| crystal | space group | case | theory | remark | result |
|---|---|---|---|---|---|
| α-Al2O3 | R-3c | La-for-Al substitution paired with a Ga-for-Al substitution, charge -1, spin 1/2, about C1 symmetry, nucleus: O with 3 Al at 1.81 to 1.92 Å and 1 Ga at 1.98 Å, 1.98 Å from the atom with the most spin | DD-PBE0 on HSE06 geometries | this charge is never the stable one | isotropic ¹⁷O hyperfine coupling a -168 MHz; axial ¹⁷O hyperfine coupling b (A∥ = a + 2b) -17.6 MHz; quadrupole coupling eQVzz/h of ¹⁷O 1.96 MHz; net spin on the atom (in its Voronoi cell) 0.114 electrons |
| monoclinic Ga2O3 | - | Ge-for-Ga substitution paired with a Fe-for-Ga substitution, charge +1, spin 5/2, on the Ga site with 4 O at a mean 1.84 Å and the Ga site with 6 O at a mean 2.00 Å, about C1 symmetry, nucleus: O with 3 Ga at 1.85 to 2.09 Å and 1 Fe at 2.10 Å, 2.1 Å from the atom with the most spin | r2SCAN on HSE06 geometries | in a test radical the isotropic part was over 25% off the all-electron value | isotropic ¹⁷O hyperfine coupling a -11.1 MHz; axial ¹⁷O hyperfine coupling b (A∥ = a + 2b) -2.76 MHz |